r2SCAN+SOC predicts that C6H2KN3O7 (P2_1/m) has a undoped conductivity over relaxation time (best conducting, 900 K) of 9.2e-05 ×10¹⁸ per Ω m s and a undoped conductivity over relaxation time (third, 900 K) of 1.3e-05 ×10¹⁸ per Ω m s.
HSE06+SOC predicts that K4P2Zn (R-3m) has a undoped conductivity over relaxation time (900 K) of 0.00047 ×10¹⁸ per Ω m s.
r2SCAN+SOC predicts that CuLa3S7Si (P6_3) has a undoped conductivity over relaxation time (900 K) of 3.6e-05 ×10¹⁸ per Ω m s.
r2SCAN+SOC gives P2PtSi3 (P1) (remark: The undoped crystal's own electrons and holes change the coefficient by 10 μV/K or more up to 10¹⁹ per cm³ at 900 K, and the second set's often at heavier doping and lower temperature too. Those values hang on the gap, and on giving electrons and holes the same relaxation time. r2SCAN usually makes a gap too narrow. HSE06 gives these bands a gap of 1.00 eV) a undoped conductivity over relaxation time (300 K) of 2.4e-06 ×10¹⁸ per Ω m s.
r2SCAN+SOC predicts that Sb2SrZn (Pnma) (remark: The undoped crystal's own electrons and holes change the coefficient by 10 μV/K or more up to 10²⁰ per cm³ at 300 K, up to 10²⁰ at 600 K and up to 10²¹ at 900 K, and the second set's often at heavier doping and lower temperature too. Those values, of which some even have their sign reversed, hang on the overlap, and on giving electrons and holes the same relaxation time. r2SCAN can close a real gap) has a undoped conductivity over relaxation time (c, 300 K) of 8.2 ×10¹⁸ per Ω m s, a undoped conductivity over relaxation time (c, 600 K) of 15 ×10¹⁸ per Ω m s and a undoped conductivity over relaxation time (c, 900 K) of 26 ×10¹⁸ per Ω m s.
HSE06+SOC gives Nb2O4Sr (Pbcm) a undoped conductivity over relaxation time (a, 900 K) of 6.6e-05 ×10¹⁸ per Ω m s, a undoped conductivity over relaxation time (b, 900 K) of 6e-05 ×10¹⁸ per Ω m s and a undoped conductivity over relaxation time (c, 900 K) of 6.7e-05 ×10¹⁸ per Ω m s.
HSE06 gives B2Ir3Sm (P6/mmm) a undoped conductivity over relaxation time (300 K) of 360 ×10¹⁸ per Ω m s, a undoped conductivity over relaxation time (600 K) of 360 ×10¹⁸ per Ω m s and a undoped conductivity over relaxation time (900 K) of 360 ×10¹⁸ per Ω m s.
HSE06+SOC predicts that Ga13Nb5 (Cmmm) has a undoped conductivity over relaxation time (c, 300 K) of 270 ×10¹⁸ per Ω m s, a undoped conductivity over relaxation time (c, 600 K) of 270 ×10¹⁸ per Ω m s and a undoped conductivity over relaxation time (c, 900 K) of 260 ×10¹⁸ per Ω m s.
r2SCAN+SOC gives MgZn4O5 (P3m1) a undoped conductivity over relaxation time (c, 900 K) of 0.00020 ×10¹⁸ per Ω m s.
r2SCAN+SOC gives SiAs4Te7 (P-3m1) (remark: The undoped crystal's own electrons and holes change the coefficient by 10 μV/K or more up to 10¹⁹ per cm³ at 300 K, up to 10²⁰ at 600 K and up to 10²⁰ at 900 K, and the second set's often at heavier doping and lower temperature too. Those values, of which some even have their sign reversed, hang on the gap, and on giving electrons and holes the same relaxation time. r2SCAN usually makes a gap too narrow. HSE06 gives these bands a gap of 0.17 eV) a undoped conductivity over relaxation time (a, 600 K) of 6.8 ×10¹⁸ per Ω m s, a undoped conductivity over relaxation time (a, 900 K) of 15 ×10¹⁸ per Ω m s, a undoped conductivity over relaxation time (c, 300 K) of 0.81 ×10¹⁸ per Ω m s and a undoped conductivity over relaxation time (c, 600 K) of 3.6 ×10¹⁸ per Ω m s.
HSE06+SOC predicts that BaHfS3 (Pnma) has a undoped conductivity over relaxation time (900 K) of 5.5e-05 ×10¹⁸ per Ω m s.
HSE06+SOC gives ordered Bi2Te1.5S1.5 (R3m) a undoped conductivity over relaxation time (a, 300 K) of 0.65 ×10¹⁸ per Ω m s, a undoped conductivity over relaxation time (a, 600 K) of 1.9 ×10¹⁸ per Ω m s, a undoped conductivity over relaxation time (c, 300 K) of 0.25 ×10¹⁸ per Ω m s, a undoped conductivity over relaxation time (c, 600 K) of 0.41 ×10¹⁸ per Ω m s and a undoped conductivity over relaxation time (c, 900 K) of 0.48 ×10¹⁸ per Ω m s.
r2SCAN+SOC predicts that CuGeS7Y3 (P6_3) has a undoped conductivity over relaxation time (900 K) of 1.6e-05 ×10¹⁸ per Ω m s.
HSE06+SOC gives As3Sr2Zn2 (C2/m) a undoped conductivity over relaxation time (third, 300 K) of 2.4e-06 ×10¹⁸ per Ω m s.
HSE06+SOC gives Sr2MgSbAs (Cmc21) a undoped conductivity over relaxation time (a, 600 K) of 2.1e-05 ×10¹⁸ per Ω m s, a undoped conductivity over relaxation time (b, 600 K) of 3.2e-06 ×10¹⁸ per Ω m s and a undoped conductivity over relaxation time (c, 600 K) of 5.7e-06 ×10¹⁸ per Ω m s.
HSE06+SOC gives AgAsPtS2 (Cmc2_1) a undoped conductivity over relaxation time (a, 300 K) of 3.8e-06 ×10¹⁸ per Ω m s and a undoped conductivity over relaxation time (b, 300 K) of 2e-06 ×10¹⁸ per Ω m s.
HSE06+SOC predicts that O2Sc2Se (P6_3/mmc) has a undoped conductivity over relaxation time (900 K) of 2.2e-05 ×10¹⁸ per Ω m s.
r2SCAN+SOC gives MoSe2Te4W2 (P3m1) (remark: The undoped crystal's own electrons and holes change the coefficient by 10 μV/K or more up to 10¹⁸ per cm³ at 300 K, up to 10¹⁹ at 600 K and up to 10²⁰ at 900 K, and the second set's often at heavier doping and lower temperature too. Those values, of which some even have their sign reversed, hang on the gap, and on giving electrons and holes the same relaxation time. r2SCAN usually makes a gap too narrow. HSE06 gives these bands a gap of 0.38 eV) a undoped conductivity over relaxation time (c, 300 K) of 3.6e-05 ×10¹⁸ per Ω m s and a undoped conductivity over relaxation time (c, 600 K) of 0.00041 ×10¹⁸ per Ω m s.
HSE06+SOC predicts that Ag2CuSbS4 (I-42m) has a undoped conductivity over relaxation time (600 K) of 0.0057 ×10¹⁸ per Ω m s and a undoped conductivity over relaxation time (900 K) of 0.097 ×10¹⁸ per Ω m s.
HSE06+SOC gives O2Pb (C2/m) a undoped conductivity over relaxation time (600 K) of 0.0079 ×10¹⁸ per Ω m s and a undoped conductivity over relaxation time (900 K) of 0.17 ×10¹⁸ per Ω m s.
r2SCAN+SOC gives GePtS3 (C2/m) a undoped conductivity over relaxation time (best conducting, 600 K) of 1.7e-05 ×10¹⁸ per Ω m s and a undoped conductivity over relaxation time (second, 600 K) of 1.4e-05 ×10¹⁸ per Ω m s.
HSE06+SOC predicts that BiScS3 (R3c) has a undoped conductivity over relaxation time (900 K) of 0.00050 ×10¹⁸ per Ω m s.
r2SCAN+SOC predicts that K5Te3 (I4/m) (remark: The undoped crystal's own electrons and holes change the coefficient by 10 μV/K or more up to 10¹⁹ per cm³ at 300 K, up to 10²¹ at 600 K and up to 10²¹ at 900 K, and the second set's often at heavier doping and lower temperature too. Those values, of which some even have their sign reversed, hang on the gap, and on giving electrons and holes the same relaxation time. r2SCAN usually makes a gap too narrow. HSE06 gives these bands a gap of 0.74 eV; The holes are so heavy that they may hop rather than move in bands, which the calculation assumes) has a undoped conductivity over relaxation time (a, 900 K) of 0.089 ×10¹⁸ per Ω m s.
HSE06+SOC predicts that AsBiOSr4 (I4mm) has a undoped conductivity over relaxation time (a, 600 K) of 3.9e-05 ×10¹⁸ per Ω m s, a undoped conductivity over relaxation time (a, 900 K) of 0.0035 ×10¹⁸ per Ω m s, a undoped conductivity over relaxation time (c, 600 K) of 5.3e-06 ×10¹⁸ per Ω m s and a undoped conductivity over relaxation time (c, 900 K) of 0.00049 ×10¹⁸ per Ω m s.